Simulation summary

Hf₂NbGe₂ (No. 127); SevenNet-l3i5 (machine-learned potential); energy of formation: -0.69 eV/atom
A15 Cr₃Ir; PBEsol; energy of formation: -0.06 eV/atom
Pb₄ZnTe₅ (No. 12); HSE06; energy of formation: -0.40 eV/atom
SrMoS₃ (No. 221); PBEsol; energy of formation: -1.05 eV/atom
Lu₂TeS (No. 194); r2SCAN; energy of formation: -1.75 eV/atom
In₃SnBi (No. 11); HSE06; energy of formation: 0.04 eV/atom
La₃Au₂ (No. 167); OFR2; energy of formation: -0.59 eV/atom
CdHfN₂ (No. 141); PBEsol; energy of formation: -0.80 eV/atom
HfZrMo₂Si₂ (No. 31); PBEsol; energy of formation: -0.76 eV/atom
In₅GaP₆ (No. 156); PBEsol; energy of formation: -0.21 eV/atom
SnHf₂S₅Te (No. 156); HSE06+D3(BJ) (remark: doubtful: it includes the strain energy of another functional's geometry); energy of formation: -1.03 eV/atom
PtNi₄In (No. 187); r2SCAN (remark: doubtful: it includes the strain energy of another functional's geometry); energy of formation: 0.05 eV/atom